Within r2SCAN-D4//ωB97X-D3(BJ), gaseous AlMe(nBu) (name: butyl(methyl)aluminium) is found to have an IE_ad of 5.71 eV.